First-principles data

O vacancy near the interface of GeO2-on-Ge(001) (structure model 2), 1.5 Å into the Ge from interface 1, total charge 0, reaction: Ge-Ge + H2 → Ge-H + H-Ge; RPBE (remark: one path at one site in one model; not checked against measurements); initial-state energy, EIS, with the lone neutral site and H2 in the gas phase as the energy zero: 0.30 eV; transition-state energy relative to the isolated neutral site and gas-phase H2: 2.75 eV